Calculated properties

formula	symmetry	system	functional	remark	result
clean (111) surface of silver	-	Cl atom (bonded to 3 Ag of the surface) of the adsorbed product of the step MoCl5 → MoCl4* + Cl*, coverage 0.87 × 10¹⁴ cm⁻²	RPBE ΔSCF on r²SCAN+rVV10 geometries	not checked against measurements; may be in another magnetic state; the product may have lower forms	Cl 2p3/2 binding energy shift relative to Cl bonded to H in gas-phase HCl (work function of the adsorbate-free surface added) -6.46 eV
Au	Fm-3m	P on Au's site	RPBE	the same calculation in PBEsol missed its lab check	minimum principal component of the elastic dipole tensor (positive = expansive) 0.6 eV; P_2, elastic dipole tensor eigenvalue with P_1 ≤ P_2 ≤ P_3 (positive for expansion) 0.6 eV; largest principal value of the elastic dipole tensor (positive for lattice expansion) 0.9 eV